Computed values

## cubic CrCs2I6In (Fm-3m)
PBEsol results
remark: not the ground state
largest local spin magnetic moment μ_spin: 3.075 μB